Simulation summary

## Ta8W2Al5 (Cmmm, No. 65)
DFT-PBE results
volume: 16.8 Å^3/atom

## rubidium superoxide (RbO2) (I4/mmm, No. 139)
DFT-r2SCAN results
compression modulus: 26 GPa